r²SCAN gives the Mn_Cu defect in Cu6SnWSe8 (#216) (1 out of 24) a total magnetic moment per cell of 4 μ_B and a maximum atom-resolved spin moment of 3.989 μ_B.
TASK predicts that a neutral Ag vacancy in BeAgVO4 (I-4) (35-atom cell) has a total magnetic moment per cell of 1 μ_B and a maximum atom-resolved spin moment of 0.149 μ_B.
GGA-PBEsol predicts that the Li_i^0 defect in elpasolite-type K2LiFeF6 (30 atoms per supercell) has a total magnetic moment per cell of 14 μ_B and a maximum atom-resolved spin moment of 3.903 μ_B.
r²SCAN gives the Ge_V defect in ScVO4 (#15) (1 out of 4) a total magnetic moment per cell of 0.999 μ_B and a maximum atom-resolved spin moment of 0.116 μ_B.
r²SCAN predicts that the Fe_Ni defect in Ni2SiO4 (#227) (1 out of 8) has a total magnetic moment per cell of 18 μ_B and a maximum atom-resolved spin moment of 3.536 μ_B.
mBEEF predicts that the V_Am^0 defect in fluorite-type AmO2 (24 atoms per supercell) has a total magnetic moment per cell of 31 μ_B and a maximum atom-resolved spin moment of 5.088 μ_B.
GGA-PBEsol gives the Cl_O defect in BaMnCO3F2 (#176) (1 out of 18) a total magnetic moment per cell of 29 μ_B and a maximum atom-resolved spin moment of 4.206 μ_B.
EV93 predicts that the Ti_Fe defect in LiLa2FeO6 (#148) (1 out of 4) (remark: not the ground state; doubtful) has a total magnetic moment per cell of 9.934 μ_B.